Calculated properties

| Compound | Space group | Case | Method | Calculated VBM–CBM gap [eV] |
|---|---|---|---|---|
| KNaIn2As2 | Cm | 1 + 1 superlattice | PBE0 | 1.33 |